Computed values

Compound, Space group, Method, Néel temperature [K], Magnetic transition temperature from mean-field theory (MFT) [K], ΘCW [K], Spin-wave bandwidth [meV], Speed of the fastest magnons [km s⁻¹], Minimum magnon velocity v_min [km s⁻¹]
TlCoF5, C2/c, r2SCAN+U, 15, 44, -45, 7.7, 4.2, 1.1